{"compound": "baddeleyite (ZrO2)", "system": "point defect Co_{Zr}", "method": "DD-RSH-CAM", "closest cobalt–oxygen distance, charge state -1 [angstrom]": 1.87, "displacement of Co from the lattice site in charge state -1 [angstrom]": 0.22, "closest cobalt–oxygen distance, charge state -2 [angstrom]": 2.07, "displacement of Co from the lattice site in charge state -2 [angstrom]": 0.09}
{"compound": "MgAl2O4 spinel", "space_group": "#227", "system": "point defect Co_{Al}", "method": "r2SCAN", "remark": "this charge state isn't settled", "closest cobalt–oxygen distance, charge state -2 [angstrom]": 2.17, "displacement of Co from the lattice site in charge state -2 [angstrom]": 0.00}
{"compound": "corundum (Al2O3)", "system": "point defect Co_{Al}", "method": "r2SCAN", "closest cobalt–oxygen distance, charge state -2 [angstrom]": 2.04, "displacement of Co from the lattice site in charge state -2 [angstrom]": 0.06}
{"compound": "anatase (TiO2)", "system": "point defect Co_{i}", "method": "r2SCAN", "closest cobalt–oxygen distance, charge state +3 [angstrom]": 1.86, "closest cobalt–oxygen distance, charge state +2 [angstrom]": 1.94, "closest cobalt–oxygen distance, charge state +1 [angstrom]": 2.02}
{"compound": "ZnInGaO4", "space_group": "R3m", "system": "Co on Ga's site", "method": "HSE06", "closest cobalt–oxygen distance, charge state +1 [angstrom]": 1.81, "displacement of Co from the lattice site in charge state +1 [angstrom]": 0.04, "closest cobalt–oxygen distance, charge state 0 [angstrom]": 1.86, "displacement of Co from the lattice site in charge state 0 [angstrom]": 0.04, "closest cobalt–oxygen distance, charge state -1 [angstrom]": 2.01, "displacement of Co from the lattice site in charge state -1 [angstrom]": 0.10}
{"compound": "m-HfO2", "system": "point defect Co_{Hf}", "method": "r2SCAN", "closest cobalt–oxygen distance, charge state +1 [angstrom]": 1.76, "displacement of Co from the lattice site in charge state +1 [angstrom]": 0.34, "closest cobalt–oxygen distance, charge state -3 [angstrom]": 2.01, "displacement of Co from the lattice site in charge state -3 [angstrom]": 0.37}
{"compound": "α-SnO", "space_group": "#129", "system": "point defect Co_{Sn}", "method": "HSE06", "closest cobalt–oxygen distance, charge state 0 [angstrom]": 2.00, "displacement of Co from the lattice site in charge state 0 [angstrom]": 0.55}
{"compound": "cassiterite (SnO2)", "system": "point defect Co_{Sn}", "method": "r2SCAN", "closest cobalt–oxygen distance, charge state 0 [angstrom]": 1.91, "displacement of Co from the lattice site in charge state 0 [angstrom]": 0.00}
{"compound": "HfZrO4", "space_group": "#65", "system": "point defect Co_{Zr}", "method": "HSE06", "closest cobalt–oxygen distance, charge state -2 [angstrom]": 2.13, "displacement of Co from the lattice site in charge state -2 [angstrom]": 0.00}
{"compound": "bromellite (BeO)", "system": "point defect Co_{Be}", "method": "HSE06", "closest cobalt–oxygen distance, charge state -2 [angstrom]": 1.91, "displacement of Co from the lattice site in charge state -2 [angstrom]": 0.27, "closest cobalt–oxygen distance, charge state -3 [angstrom]": 1.86, "displacement of Co from the lattice site in charge state -3 [angstrom]": 0.40}
{"compound": "sinoite (Si2ON2)", "system": "point defect Co_{i}", "method": "r2SCAN", "closest cobalt–oxygen distance, charge state +1 [angstrom]": 2.09, "closest cobalt–nitrogen distance, charge state 0 [angstrom]": 2.03, "closest cobalt–nitrogen distance, charge state -2 [angstrom]": 1.97, "closest cobalt–nitrogen distance, charge state -3 [angstrom]": 1.97}
{"compound": "tausonite (SrTiO3)", "system": "point defect Co_{Ti}", "method": "DD-RSH-CAM", "closest cobalt–oxygen distance, charge state -1 [angstrom]": 1.95, "displacement of Co from the lattice site in charge state -1 [angstrom]": 0.00, "closest cobalt–oxygen distance, charge state -2 [angstrom]": 2.06, "displacement of Co from the lattice site in charge state -2 [angstrom]": 0.00, "closest cobalt–oxygen distance, charge state -3 [angstrom]": 2.05, "displacement of Co from the lattice site in charge state -3 [angstrom]": 0.00}
{"compound": "tetragonal BaTiO3", "space_group": "P4mm", "system": "interstitial Co", "method": "HSE06", "remark": "the perfect host is probably unstable at 0 K; this charge state isn't settled", "closest cobalt–oxygen distance, charge state +5 [angstrom]": 1.76, "closest cobalt–oxygen distance, charge state +3 [angstrom]": 1.81, "closest cobalt–oxygen distance, charge state +2 [angstrom]": 1.85, "closest cobalt–oxygen distance, charge state +1 [angstrom]": 1.94}